Computed values

Q: What does LAK on r2SCAN geometries give for an O atom (bonded to 1 In and 2 Ga; 3.26 Å from the defect) at an O vacancy holding one H (charge +1; as H on metal; the missing O was bonded to 2 In and 2 Zn; nearest metals Zn at 1.9 Å, In at 2.0 Å, In at 2.4 Å, Zn at 2.5 Å and Zn at 3.8 Å) in amorphous InGaZnO4 (remark: such values missed their lab check; a learned potential made the glass)?
A: The quadrupole coupling C_Q of ¹⁷O is 4.48 MHz.